{"formula": "HfZr2Hg3", "sg": "I4/mmm", "case": "constrained to the HfZr2Zn3 lattice", "xc": "r2SCAN", "theoretical band gap [eV]": 0.00}
{"formula": "Rh4Sb4SeS3", "sg": "R3", "xc": "vdW-DF2", "theoretical band gap [eV]": 0.91}
{"formula": "vacancy-ordered double perovskite Rb2SeBr6", "case": "under uniaxial strain of -1.2% in the [111] direction", "xc": "DD-r²SCANH", "theoretical band gap [eV]": 3.35}
{"formula": "CO2", "sg": "P42/mnm", "case": "at 4 GPa", "xc": "HSE06+D3", "theoretical band gap [eV]": 8.51}